HSE06 predicts that BaCaCdAg (space group #38) has a calculated band gap of 0.00 eV.

PBEsol gives GeSb$_2$Se$_2$Te$_2$ (space group #166) a calculated band gap of 0.00 eV.